First-principles data

crystal & space group & theory & result \\
\hline
Ca$_2$CuRh$_3$O$_8$ & Cm & r²SCAN & energy separation to the next valence band of the same spin 0.02 eV \\
Li$_6$V$_2$OF$_{11}$ & P1 & r²SCAN+U & energy separation to the next valence band of the same spin 0.01 eV; absolute energy difference between the majority- and minority-spin VBMs 2.53 eV \\
Sr$_2$ScWO$_6$ & R$\bar{3}$ & r²SCAN+U & energy separation to the next valence band of the same spin 2.49 eV \\
MnTcBr6 & P-31m & r²SCAN+U+rVV10 & energy separation to the next valence band of the same spin 0.00 eV \\
Sr$_2$YCu$_2$AlO$_7$ & Ima2 & r²SCAN & energy separation to the next valence band of the same spin 0.00 eV \\
LiSr3TcO6 & R-3c & r²SCAN & energy separation to the next valence band of the same spin 0.03 eV \\
Han purple & I4$_1$/acd & r²SCAN & energy separation to the next valence band of the same spin 0.00 eV \\
V9S8 & P1 & r²SCAN & energy separation to the next valence band of the same spin 0.05 eV \\